DFT results

HSE gives wurtzite CdSe (uniaxial [11-20] strain of -1.5%) a theoretical band gap E<sub>g</sub> of 1.51 eV. As measured, unstrained CdSe (P63mc) has a band gap of 1.74 eV (300 K).